Formula & Space group & System & observed & Method & Remark & Result \\
\hline
TaTiSi₂ & Pmc2₁ & - & - & r2SCAN & doubtful & DOS(EF) 0.430 states/eV per atom \\
HfCoPtSi₂ & I-4m2 & - & - & r2SCAN & - & DOS(EF) 0.506 states/eV per atom \\
HgAu2N & P4/mmm & - & - & PBEsol & - & DOS(EF) 0.214 states/eV per atom; mean magnitude of the group velocity on the Fermi surface 5.897 10⁵ m/s \\
TiMo & Cmmm & at 16 GPa & - & PBE & - & DOS(EF) 1.066 states/eV per atom; mean magnitude of the group velocity on the Fermi surface 4.907 10⁵ m/s \\
TiSiTe₂ & Pmm2 & at 4.5 GPa & - & LDA & - & DOS(EF) 0.539 states/eV per atom \\
CuZnAlP₂ & Pmmm & on the lattice of CuZnAlAs2 & - & PBE & - & DOS(EF) 0.471 states/eV per atom \\
SnSSe & P6₃mc & - & - & LDA+SOC & - & DOS(EF) 0.380 states/eV per atom \\
ordered TiSe₁.₅Te₀.₅ & P3m1 & -0.5% biaxial strain in the (0001) plane & - & PBE+D3(BJ) & - & DOS(EF) 0.498 states/eV per atom; energy difference ΔE with respect to the unstrained lattice 0.472 meV atom⁻¹; mean biaxial stress (tension positive) -0.542 GPa \\
Sb & Im-3m & - & - & PBEsol & - & DOS(EF) 0.586 states/eV per atom; mean magnitude of the group velocity on the Fermi surface 14.47 10⁵ m/s \\
SnSi₂ & I4/mmm & - & - & PBE & - & DOS(EF) 0.473 states/eV per atom; energy relative to the C2/m phase 277.7 meV atom⁻¹ \\
CoNiGeSi & P21 & -1.5% biaxial strain in the (100) plane & - & PBEsol & - & DOS(EF) 0.453 states/eV per atom; energy difference ΔE with respect to the unstrained lattice 4.716 meV atom⁻¹; mean biaxial stress (tension positive) -4.364 GPa \\
La₂RuAlO₆ & P4/mmm & - & - & PBE & - & DOS(EF) 0.366 states/eV per atom \\
ordered ReS₁.₅Se₀.₅ & P3m1 & - & - & LDA & - & DOS(EF) 0.848 states/eV per atom \\
Co2Cu2InAl & P-6m2 & - & - & PBE & - & DOS(EF) 0.525 states/eV per atom; spin polarization P close to the Fermi level -18.37 %; maximum site-projected spin moment 1.061 μ_B \\
RuNiGa₂ & P4/mmm & - & - & revPBE & - & DOS(EF) 0.357 states/eV per atom; mean magnitude of the group velocity on the Fermi surface 5.354 10⁵ m/s \\
VN & P6₃mc & +1.5% biaxial strain in the (0001) plane & - & SCAN & - & DOS(EF) 0.494 states/eV per atom; mean magnitude of the group velocity on the Fermi surface 2.456 10⁵ m/s \\
TiS₂ & P6₃/mmc & at 4 GPa & - & PW91 & - & DOS(EF) 0.293 states/eV per atom \\
bcc Fe & Im-3m & - & ordered moment = 2.18 μB (for Fe, spin moment, 3d plus 4s, neutron diffraction) & SCAN & - & DOS(EF) 0.937 states/eV per atom; mean magnitude of the group velocity on the Fermi surface 3.894 10⁵ m/s; spin polarization P close to the Fermi level -49.29 %; maximum site-projected spin moment 2.529 μ_B \\
KLaRuO₄ & I4mm & - & - & r2SCAN & - & DOS(EF) 0.564 states/eV per atom \\
Rb2VPAs & Immm & - & - & PBE & - & DOS(EF) 0.423 states/eV per atom; spin polarization P close to the Fermi level 24.44 %; maximum site-projected spin moment 1.768 μ_B \\
RuNiAl2 & P4/mmm & - & - & PBEsol & - & DOS(EF) 0.343 states/eV per atom; mean magnitude of the group velocity on the Fermi surface 5.443 10⁵ m/s \\
ordered PtGe₀.₅Si₀.₅ & Pmn2₁ & -1% biaxial strain in the (010) plane & - & r2SCAN+SOC & - & DOS(EF) 0.228 states/eV per atom \\
SnSeTe & P3m1 & at 2 GPa & - & r2SCAN & - & DOS(EF) 0.441 states/eV per atom; mean magnitude of the group velocity on the Fermi surface 6.650 10⁵ m/s \\
CdGeS₂ & I4/mcm & +2.4% biaxial strain in the (001) plane & - & PBE & - & DOS(EF) 0.364 states/eV per atom \\